## α-cristobalite SiO2(101) with 4.9 single silanols per nm², band of the rock of CH3 bonded to N (mixed with the rock of CH3 bonded to C; the lower in wavenumber of 2 such; 2 modes per cell) at the reacting site before the step O-Hf(NEtMe)(OH)2* + H2O → O-Hf(OH)3* + HNEtMe (earlier: Hf(NEtMe)4 binds at O-H and loses NEtMe as HNEtMe, then H2O replaces the grafted group's NEtMe with OH, releasing HNEtMe (twice)), 1.6 nm² cell
GGA-PBEsol results
remark: not checked against measurements
infrared intensity I$_⊥$ (per cell, field perpendicular to the surface plane): 4.4 km/mol